- alpha-alumina, Si–Zn defect pair (Si_Al–Zn_Al), q = +1, S = 1/2, approximately C1 symmetry: r2SCAN on HSE06 geometries N↑ − N↓ summed over all Al atoms -0.01 electrons, N↑ − N↓ summed over all O atoms 0.87 electrons, N↑ − N↓ summed over all Si atoms 0.00 electrons, N↑ − N↓ summed over all Zn atoms 0.15 electrons